First-principles data

CoPd4Zn (P4/mmm) by r2SCAN meta-GGA (remark: doubtful: the cell isn't fully relaxed) -> E_form -0.23 eV atom⁻¹
Pt5AgP (P4/mmm, #123) by HSE06 hybrid DFT (remark: doubtful: it includes the strain energy of another functional's geometry) -> E_form -0.30 eV atom⁻¹
Ti6CrMn5 (Cmmm, #65) by DFT (PBEsol) -> E_form -0.22 eV atom⁻¹
PbSn2S3 (P-3m1, #164) by PET-OMat-S (machine-learned potential) -> E_form -0.47 eV atom⁻¹
Ga2In4As3Sb3 (P3m1) by r2SCAN meta-GGA -> E_form -0.25 eV atom⁻¹
Sr2Ca3Ir2 (C2/m, #12) by HSE06 hybrid DFT -> E_form -0.19 eV atom⁻¹
C5H5NS3 (P-1, #2) by r2SCAN+D3(BJ) -> E_form 0.01 eV atom⁻¹
ScICl (P1, #1), ordered, space group P1 by MACE-MPA-0 (machine-learned potential) (remark: doubtful: it includes the strain energy of another functional's geometry) -> E_form -1.64 eV atom⁻¹
PbZn4S4Te (Imm2, #44) by PET-OMat-S (machine-learned potential) -> E_form -0.61 eV atom⁻¹
PtMo2Se2Te4 (P-6m2, #187) by HSE06 hybrid DFT (remark: doubtful: it includes the strain energy of another functional's geometry) -> E_form -0.20 eV atom⁻¹
BeHg2Zn2S5 (C2221, #20) by DFT (PBEsol) -> E_form -0.58 eV atom⁻¹
Y2MnIr4As3 (P-4m2) by DFT-LDA (remark: not the ground state; doubtful: it includes the strain energy of another functional's geometry) -> E_form -0.66 eV atom⁻¹
Mn2Ni2Au (P4/mbm, #127) by DFT (PBEsol) -> E_form 0.07 eV atom⁻¹
MoVS2Se2 (P-6m2, #187) by rev-vdW-DF2 -> E_form -0.85 eV atom⁻¹
C2H4FNO (P-1, #2) by r2SCAN meta-GGA (remark: doubtful: it includes the strain energy of another functional's geometry) -> E_form -0.67 eV atom⁻¹
HgF (F-43m) by r2SCAN+D3(BJ) -> E_form -0.88 eV atom⁻¹; vs experimental value: Hg2F2 (I4/mmm): formation enthalpy = -485 kJ/mol (298 K)